DFT results

optB88-vdW on rev-vdW-DF2 geometries run on bare (111)-oriented copper surface, ordered monolayer of the carboxylic acid C11H5F17O2 (R-COOH → RCOO* + ½ H2, R = 1H,1H,2H,2H-perfluorodecyl), 1-molecule cell, 2.6 molecules/nm² (remark: not checked against measurements; noisy by about 0.05 eV) finished: work function Φ of the uncoated substrate = 5.09 eV